Simulation summary

Formula; Symmetry; Theory; Remark; Result
CsKLiSb; R3m; r²SCAN; doubtful; hole mass (harmonic mean over directions) 0.833 m_e
ordered AuAlS0.5Se1.5; C2; mTASK; -; hole mass (harmonic mean over directions) 1.123 m_e
Ti3Si4C7; R3m; r2SCAN+D3(BJ); -; hole mass (harmonic mean over directions) 0.755 m_e
Rb3AuSeS; R3c; LDA; -; hole mass (harmonic mean over directions) 3.187 m_e
As2SSe2; R-3m; r2SCAN+D3(BJ); -; hole mass (harmonic mean over directions) 0.449 m_e
In6P3As2Sb; P-4m2; r²SCAN; doubtful: the gap is so narrow that the bands may be inverted; hole mass (harmonic mean over directions) 0.070 m_e
ordered Mg0.5Zn0.25Cd0.25Se; I-4; r²SCAN; -; hole mass (harmonic mean over directions) 0.429 m_e
ordered Sc0.4In0.2Al0.4N; R3m; SOGGA; -; hole mass (harmonic mean over directions) 0.614 m_e
Ba4Tl3InAs4; Cm; GGA-PBEsol; -; "hole mass (harmonic mean over directions) 0.479 m_e; shear modulus (Hill average) 20.26 GPa; Young's modulus (Hill average) 51.25 GPa; Poisson's ratio (Hill average) 0.265; longitudinal speed of sound in a polycrystal 3.077 km/s"
In4GaAl3Sb8; I-4m2; TASK; -; hole mass (harmonic mean over directions) 0.128 m_e
Ga2GeSe; I-42d; GLLB-SC; -; hole mass (harmonic mean over directions) 0.162 m_e
SrMg2Zr2O7; Imm2; r2SCAN+D3(BJ); -; hole mass (harmonic mean over directions) 1.638 m_e
TlZnInCl6; P312; GGA-PBEsol; -; "hole mass (harmonic mean over directions) 0.737 m_e; shear modulus (Hill average) 8.42 GPa; Young's modulus (Hill average) 22.44 GPa; elastic constant C11 45.10 GPa; elastic constant C12 22.79 GPa"
LiZrIrSn; F-43m; AM05; -; "hole mass (harmonic mean over directions) 0.658 m_e; shear modulus (Hill average) 80.45 GPa; Young's modulus (Hill average) 205.2 GPa; elastic constant C11 223.4 GPa; elastic constant C12 116.9 GPa"
Pb2SiS4; P21/m; MVS; -; hole mass (harmonic mean over directions) 0.543 m_e
CuAuGa2S4; I-4; r²SCAN; -; hole mass (harmonic mean over directions) 0.435 m_e
AuPbAs; R3m; r²SCAN; doubtful: the gap is so narrow that the bands may be inverted; hole mass (harmonic mean over directions) 0.193 m_e
ordered In0.6Ga0.4N; R3m; r²SCAN; -; hole mass (harmonic mean over directions) 0.144 m_e
KRb2F3; I4/mmm; GGA-PBEsol; doubtful; hole mass (harmonic mean over directions) 5.232 m_e
GaAl3As3Sb; R3m; r2SCAN+D3(BJ); -; hole mass (harmonic mean over directions) 0.210 m_e
LiCdP; R-3m; LDA; -; hole mass (harmonic mean over directions) 0.279 m_e
YRhH6; R-3m; LDA; -; hole mass (harmonic mean over directions) 0.211 m_e
Ca2C3; Pnnm; r²SCAN; -; hole mass (harmonic mean over directions) 1.380 m_e
KCu2VO4; I-42m; GGA-PBEsol; -; hole mass (harmonic mean over directions) 0.946 m_e
ordered IrPTe0.25Se0.75; R3; r²SCAN; -; hole mass (harmonic mean over directions) 0.553 m_e
Ba3Sr3As4P2; P-62m; GGA-PBEsol; doubtful: the gap is so narrow that the bands may be inverted; hole mass (harmonic mean over directions) 0.603 m_e
NaScTe2; R-3m; r²SCAN; -; hole mass (harmonic mean over directions) 0.306 m_e
Ca2SeS2; C2/m; r²SCAN; -; hole mass (harmonic mean over directions) 0.604 m_e
Ag2SiS3; Cc; HISS; doubtful; hole mass (harmonic mean over directions) 1.589 m_e
GaNbO4; P2/c; r2SCAN+rVV10; doubtful; hole mass (harmonic mean over directions) 2.099 m_e
LiLa2AuO2Te2; P-4m2; r²SCAN; -; hole mass (harmonic mean over directions) 0.435 m_e
Sr3BrCl5; Amm2; GGA-PBEsol; doubtful; hole mass (harmonic mean over directions) 2.009 m_e